Simulation summary

We ran HSE06 hybrid DFT on a neutral nitrogen vacancy defect (site 4 of 4) in NbW3Al2N6 [No. 1] (simulation box of 36 atoms) and found that its electronic DOS in a window of about ±0.4 eV centered on the Fermi energy is 0.180 states/eV per atom.
When a (11-20) slab of hexagonal VSi2 (film thickness 9.8 Å) is calculated with r2SCAN meta-GGA, the electronic DOS in a window of about ±0.2 eV centered on the Fermi energy is 0.587 states/eV per atom.
We ran r2SCAN meta-GGA on AgCuTl2Cl6 [No. 139] and found that its average volume per atom is 24.7 Å³/atom.
We ran DFT (PBEsol) on a (100) slab of TaPd3 [No. 11] (film thickness 9.5 Å) and found that its surface energy is 2.11 J m⁻².
We ran MS-PBEl on a neutral Sr-on-Rh antisite (site 3 of 3) in Sr2YRh4Sb3 [P-4m2] (30-atom cell, from the pure elements) (remark: doubtful: it includes the strain energy of another functional's geometry) and found that its formation energy E_f is 3.21 eV.
We ran r2SCAN meta-GGA on a neutral Ni vacancy (site 2 of 3) in PdNi3N [C2/m] (30-atom cell) and found that its electronic DOS in a window of about ±0.4 eV centered on the Fermi energy is 1.118 states/eV per atom.
When IrRhZn4Si2 [No. 187] is calculated with PET-MAD-S 1.6 (machine-learned potential), the single-crystal elastic constant C44 is 49.13 GPa, the Poisson's ratio (Hill) is 0.344, the isotropic aggregate V_P is 4.887 km s⁻¹, the transverse sound velocity v_t of the polycrystalline aggregate is 2.384 km s⁻¹ and the Debye temperature Θ_D from the average sound velocity is 326.6 K.
We ran v2-sregTM on a (001) slab of alpha-cristobalite BeF2 [No. 92] (film thickness 6.6 Å) and found that its IP is 9.50 eV.
When a (10-10) slab of La6In2Al [No. 189] (film thickness 7.3 Å) is calculated with DFT (PBEsol), the electronic DOS in a window of about ±0.2 eV centered on the Fermi energy is 1.612 states/eV per atom.
We ran optB88-vdW on a substitutional tantalum impurity at the zirconium site (site 2 of 2) in Y4Zr3O12 [No. 2] (1 of 6 replaced) and found that its total magnetization of the cell is 1 μ_B and its largest on-site spin moment is 0.557 μ_B.
When a (100) slab of Cu2SnS3 [No. 36] (film thickness 11.4 Å) is calculated with MS1 (remark: doubtful: it includes the strain energy of another functional's geometry), the surface energy is 0.18 J m⁻².
When a (001) slab of MgAg8In2 [No. 12] (film thickness 12.6 Å) is calculated with DFT (PBEsol) (remark: doubtful), the electronic DOS in a window of about ±0.2 eV centered on the Fermi energy is 0.323 states/eV per atom.